Calculated properties

SiCl₄(a) → SiCl₃(a) + Cl(a) on Si-terminated t-WSi₂(112) predosed to a coverage of 7.2 N atoms/nm², 1.24 nm² cell by rev-vdW-DF2 (remark: this method missed its lab check on clean surfaces' barriers; the barrier may be too high, as the path starts above the reactants' lowest state; the saddle has no imaginary mode on a rigid slab; the surface itself rearranges; the layer rearranges into a higher form than its reference, and a lower one may exist) → transition-state energy relative to the gas-phase reactant 0.82 eV